First-principles data

When the reaction Si-O + NH3 → Si-NH2 + H-O of one molecule with one Si-O bond in Si<sub>4</sub>O<sub>5</sub>N<sub>2</sub> in the amorphous state (attack on Si bonded to 3 O and 1 N, cleaving one typical 1.62 Å bond to O that bridges 2 Si at 124°) is calculated with r2SCAN+rVV10 (remark: this method missed its lab check on reaction energies; a learned potential made the glass; other bonds change too; the attacked bond doesn't fully break), the reaction energy ΔE referenced to the isolated molecule and the bare glass, negative if favorable is 1.39 eV.
We ran RPBE//rev-vdW-DF2 on H elimination from cyclo[CH<sub>2</sub>CHCHCHCHCH]* to give C<sub>6</sub>H<sub>6</sub>* and H* on the (10-11) facet of Ru (remark: not checked against measurements) and found that its ΔE<sub>rxn</sub> (species adsorbed separately) is -0.60 eV.
When the dissociation of adsorbed Al(C<sub>2</sub>H<sub>5</sub>)<sub>2</sub>Br into adsorbed Al(C<sub>2</sub>H<sub>5</sub>)Br and C<sub>2</sub>H<sub>5</sub> on the Al-terminated Al<sub>3</sub>Ta(110) surface is calculated with RPBE//rev-vdW-DF2 (remark: this method puts whole depositions too far uphill), the ΔE<sub>rxn</sub> (species adsorbed separately) is 0.00 eV.
We ran r2SCAN+rVV10//rev-vdW-DF2 on CH<sub>3</sub>N* → CH<sub>3</sub>* + N* on C49 TiSi<sub>2</sub>(021) (Si-terminated, a < c < b setting) (remark: not checked against measurements) and found that its ΔE<sub>rxn</sub> (species adsorbed separately) is -0.93 eV.
When the etch step *MoBr3 + *Br → MoBr4(g) (the Mo is an adatom, and takes Br from the terrace) on Mo(110) whose terrace holds 3.6 Br atoms per nm² (A = 1.12 nm² per surface cell) is calculated with RPBE//r2SCAN+rVV10 (remark: not checked against measurements; the initial surface has a lower form), the reaction energy excluding product desorption is -0.17 eV.
When the reaction Si-CH3 + CH3OH → Si-OCH3 + CH4 of one molecule with one Si-CH3 bond in OSG network (SiCOH) of composition Si<sub>27</sub>C<sub>18</sub>O<sub>45</sub>H<sub>54</sub> with 1.5 silicon atoms per CH3 group (3-bond average, typical sites) is calculated with rev-vdW-DF2 on r2SCAN+rVV10 geometries (remark: the same calculation in r2SCAN+rVV10 missed its lab check on reaction energies; the glass is a bond-switching model), the reaction energy ΔE (from the isolated molecule and bare glass, byproduct released as gas, negative if favorable) is -1.19 eV.
When the elementary step Rh(CH<sub>2</sub>CHCH<sub>2</sub>)(CO)<sub>2</sub>* + O* → Rh(CO)<sub>2</sub>* + CH<sub>2</sub>CH(CH<sub>2</sub>)O* on Rh(211) is calculated with r2SCAN+rVV10//rev-vdW-DF2 (remark: this method puts whole depositions too far uphill; the slab's lower magnetic state isn't used), the ΔE<sub>rxn</sub> (species adsorbed separately) is 1.00 eV.
We ran RPBE//rev-vdW-DF2 on the reaction CH3NH2* → CH2NH2* + H* on W(110) (remark: not checked against measurements) and found that its ΔE<sub>rxn</sub> (species adsorbed separately) is -0.35 eV.